Calculated properties

Formula; Symmetry; Functional; Elastic constant C44 [GPa]; Poisson's ratio (Hill average); Longitudinal speed of sound in a polycrystal [km/s]; Transverse speed of sound in a polycrystal [km/s]; Elastic Debye temperature [K]
AlGaSe3; R32; LDA; 27.51; 0.314; 4.819; 2.512; 305.4